DFT results

| Formula | Space group | Case | Functional | Result |
|---|---|---|---|---|
| BaCdAsI | P-3m1 | carriers: electrons | a model fitted to full electron-phonon transport (PBEsol, on bands fitted to HSE06's) | highest direction-averaged electron power factor (PF), modelled by a fit to full matrix elements 8.9 μW/(cm K²) |
| BaZnO2 | P3121 | carriers: electrons | a model fitted to full electron-phonon transport (PBEsol, on bands fitted to HSE06's) | highest direction-averaged electron power factor (PF), modelled by a fit to full matrix elements 1.8 μW/(cm K²) |
| rock-salt ZnO | Fm-3m | carriers: electrons | a model fitted to full electron-phonon transport (PBEsol, on bands fitted to HSE06's) | highest direction-averaged electron power factor (PF), modelled by a fit to full matrix elements 4.9 μW/(cm K²) |
| TlSmS2 | R-3m | carriers: both | a model fitted to full electron-phonon transport (PBEsol, on bands fitted to HSE06's) | highest direction-averaged electron power factor (PF), modelled by a fit to full matrix elements 13 μW/(cm K²); p-type PF_max (averaged over directions, model fitted to full electron-phonon matrix elements) 2.8 μW/(cm K²) |
| PbBiTeI3 | P3m1 | carriers: electrons | a model fitted to full electron-phonon transport (PBEsol, on bands fitted to HSE06's, with spin-orbit coupling) | highest direction-averaged electron power factor (PF), modelled by a fit to full matrix elements 11 μW/(cm K²) |
| GaSe | P-3m1 | carriers: electrons | a model fitted to full electron-phonon transport (PBEsol, on bands fitted to HSE06's) | highest direction-averaged electron power factor (PF), modelled by a fit to full matrix elements 7.1 μW/(cm K²) |
| BeNH | P4/nmm | carriers: electrons | a model fitted to full electron-phonon transport (PBEsol, on bands fitted to HSE06's) | highest direction-averaged electron power factor (PF), modelled by a fit to full matrix elements 26 μW/(cm K²) |